Q: What does r2SCAN + spin-orbit coupling give for AlO2H (Cmc2_1, #36)?
A: The spin splitting of the valence band is 0.00 meV and the conduction band spin-splitting energy is 0.00 meV.

Q: What does r2SCAN + spin-orbit coupling give for C15H14Cl2 (P-1)?
A: The spin splitting of the valence band is 0.00 meV, the valence-band spin-splitting constant is 0.00 eV Å, the conduction band spin-splitting energy is 0.00 meV and the k-linear conduction-band spin-splitting coefficient is 0.00 eV Å.

Q: What does r2SCAN + spin-orbit coupling give for C14H20O3S (C2, #5)?
A: The spin splitting of the valence band is 0.00 meV and the conduction band spin-splitting energy is 0.00 meV.

Q: What does r2SCAN + spin-orbit coupling give for Zr(BH4)4 (P-43m)?
A: The spin splitting of the valence band is 0.00 meV and the conduction band spin-splitting energy is 0.00 meV.

Task: estimate the r2SCAN + spin-orbit coupling result for K2HgGeO4 (I-4).
Answer: spin splitting of the valence band 31 meV and conduction band spin-splitting energy 0.00 meV

Task: estimate the r2SCAN + spin-orbit coupling result for BiLiCs2Br6 (Fm-3m, #225).
Answer: spin splitting of the valence band 0.00 meV, valence-band spin-splitting constant 0.00 eV Å, conduction band spin-splitting energy 0.00 meV and k-linear conduction-band spin-splitting coefficient 0.00 eV Å

Task: estimate the r2SCAN + spin-orbit coupling result for Nb4OTe9I4 (C2/c, #15).
Answer: spin splitting of the valence band 0.00 meV, valence-band spin-splitting constant 0.00 eV Å, conduction band spin-splitting energy 0.00 meV and k-linear conduction-band spin-splitting coefficient 0.00 eV Å

Task: estimate the r2SCAN + spin-orbit coupling result for K2CdBrCl3 (Immm).
Answer: spin splitting of the valence band 0.00 meV, valence-band spin-splitting constant 0.00 eV Å, conduction band spin-splitting energy 0.00 meV and k-linear conduction-band spin-splitting coefficient 0.00 eV Å

Q: What does r2SCAN + spin-orbit coupling give for gamma-BiB3O6?
A: The spin splitting of the valence band is 0.00 meV, the valence-band spin-splitting constant is 0.00 eV Å, the conduction band spin-splitting energy is 0.00 meV and the k-linear conduction-band spin-splitting coefficient is 0.00 eV Å.

Q: What does r2SCAN + spin-orbit coupling give for CsP (P2_12_12_1, #19)?
A: The spin splitting of the valence band is 0.00 meV, the valence-band spin-splitting constant is 0.07 eV Å and the conduction band spin-splitting energy is 0.00 meV.

Q: What does r2SCAN + spin-orbit coupling give for C13H10BrNO2 (P-1)?
A: The spin splitting of the valence band is 0.00 meV, the valence-band spin-splitting constant is 0.00 eV Å, the conduction band spin-splitting energy is 0.00 meV and the k-linear conduction-band spin-splitting coefficient is 0.00 eV Å.

Task: estimate the r2SCAN + spin-orbit coupling result for MgAl2O4 (R3m).
Answer: spin splitting of the valence band 0.00 meV and conduction band spin-splitting energy 0.00 meV

Q: What does r2SCAN + spin-orbit coupling give for W3CeCs2O12 (R-3m, #166)?
A: The spin splitting of the valence band is 0.00 meV, the valence-band spin-splitting constant is 0.00 eV Å, the conduction band spin-splitting energy is 0.00 meV and the k-linear conduction-band spin-splitting coefficient is 0.00 eV Å.

Q: What does r2SCAN + spin-orbit coupling give for ordered Rb1.5Li0.5S (Ibam, #72)?
A: The spin splitting of the valence band is 0.00 meV, the valence-band spin-splitting constant is 0.00 eV Å, the conduction band spin-splitting energy is 0.00 meV and the k-linear conduction-band spin-splitting coefficient is 0.00 eV Å.

Task: estimate the r2SCAN + spin-orbit coupling result for Na2C2O4N8·3H2O (C2, #5).
Answer: spin splitting of the valence band 0.00 meV and conduction band spin-splitting energy 0.00 meV

Task: estimate the r2SCAN + spin-orbit coupling result for Nb2GaF11 (Ibam, #72).
Answer: spin splitting of the valence band 0.00 meV, valence-band spin-splitting constant 0.00 eV Å, conduction band spin-splitting energy 0.00 meV and k-linear conduction-band spin-splitting coefficient 0.00 eV Å